## initially bare β-Si3N4(10-10), then modified (added HF: 6.8 per nm²), recoil ejection of NH3 from the surface, non-covalently held NH3, kicked as one body along the outward surface normal, N depth 0.69 Å from the topmost atom, 1.32 nm² cell, 0 K
r2SCAN molecular dynamics results
remark: not checked against measurements
outward kinetic energy left to the NH3 once it has escaped (estimated after a recoil of 0.6378 eV): 0.16 eV
outward kinetic energy left to the NH3 once it has escaped (estimated after a recoil of 1.063 eV): 0.58 eV

## initially clean TiN(100) surface with H added to a coverage of 11.2 × 10¹⁴ cm⁻², recoil ejection of NH3 from the surface, outward momentum normal to the surface imparted to the entire NH3 moiety, attached via 1 N–Ti bond with its N lying 0.49 Å beneath the topmost atom, 0.71 nm² simulation cell, 0 K
r2SCAN molecular dynamics results
remark: not checked against measurements
outward kinetic energy left to the NH3 once it has escaped (estimated after a recoil of 1.191 eV): 0.07 eV
outward kinetic energy left to the NH3 once it has escaped (estimated after a recoil of 1.944 eV): 0.78 eV